DFT results

DFT-HSE06 predicts that Sr2Ni2SnSi3 (Cm) has a D(E) averaged from about 0.4 eV below to about 0.4 eV above E_F of 0.318 states/eV per atom and an E_mix (ref. SrNiSi2 and SrNiSn2, both Cmcm) of 23.53 meV atom⁻¹.

DFT-PBEsol gives a (10-10) slab of PdZn5 intermetallic (#189) (film 16.3 angstroms in thickness) an electron work function of 4.07 eV.

DFT-r2SCAN gives AgCu3 intermetallic (#123) an enthalpy of formation of 0.08 eV/atom.

DFT-PBEsol predicts that thorium nickel silicide (ThNiSi) (#109) has a V/N of 18.9 Å³/atom.

DFT-r2SCAN predicts that a (100) slab of Mo2CoNi intermetallic (#139) (film 5.5 angstroms in thickness) has a D(E) averaged from about 0.2 eV below to about 0.2 eV above E_F of 0.814 states/eV per atom, a spin polarization ratio near the Fermi energy of -0.53 % and a maximum local spin moment of 1.659 Bohr magnetons.

DFT-PBEsol predicts that HfZrCo2Ni2In2 (#115) has a D(E) averaged from about 0.4 eV below to about 0.4 eV above E_F of 0.801 states/eV per atom, a spin polarization ratio near the Fermi energy of -9.63 %, a maximum local spin moment of 0.565 Bohr magnetons and an E_mix (ref. HfCoNiIn and ZrCoNiIn, both F-43m) of 0.182 meV atom⁻¹.

DFT-PBEsol gives a (11-20) slab of MgAu2AgAl2 intermetallic (#164) (film 9.0 angstroms in thickness) (remark: doubtful) a D(E) averaged from about 0.2 eV below to about 0.2 eV above E_F of 0.368 states/eV per atom.

DFT-HSE06 predicts that a substitutional platinum impurity at the palladium site (PtPd) (next to 2 Ge and 9 Pd) in palladium germanide (Pd5Ge) (#12) (1 out of 30) has a D(E) averaged from about 0.4 eV below to about 0.4 eV above E_F of 0.395 states/eV per atom.

GAM predicts that Sb2Ga2O4SeS (#107) has a directionally averaged hole effective mass (harmonic mean) of 0.910 m₀ and a frequency of the highest optical mode at Γ in the computed cell of 546.5 cm-1.

r²SCAN+D3(BJ) gives MoSeTe (#58) a V/N of 23.0 Å³/atom.

DFT-PBEsol gives a (101) slab of Co4Pt3 intermetallic (#139) (film 7.9 angstroms in thickness) a surface energy γ of 2.50 J/m^2.

DFT-PBEsol predicts that a substitutional manganese impurity at the iron site (MnFe) (next to 2 Se and 4 Te) in ordered FeTe1.5Se0.5 (#6) (1 out of 8) has a D(E) averaged from about 0.4 eV below to about 0.4 eV above E_F of 0.382 states/eV per atom, a spin polarization ratio near the Fermi energy of -16.22 %, a total magnetization of the cell of 0.913 Bohr magnetons and a maximum local spin moment of 1.268 Bohr magnetons.

DFT-PBEsol gives yttrium scandium indium nitride (YScInN3) (#129) a wavenumber of the lowest-lying optical phonon at the Brillouin zone centre (negative if imaginary) of 78.56 cm-1.

B3PW91 predicts that a neutral tin vacancy defect (VSn) (next to 5 S and 1 Se) in Sn2Pt2S5Se3 (#6) (24-atom host supercell) has a calculated energy separation between the highest filled and lowest empty states of 0.768 eV.

DFT-r2SCAN predicts that a neutral oxygen interstitial (O(i)) in AcZnPO (#166) (32-atom supercell, elemental reference states) (remark: doubtful) has an E_f of -2.24 eV.

r²SCAN+D3(BJ)-ATM gives Cu2HgGeS2Se2 (#42) a calculated VBM–CBM gap of 0.24 eV.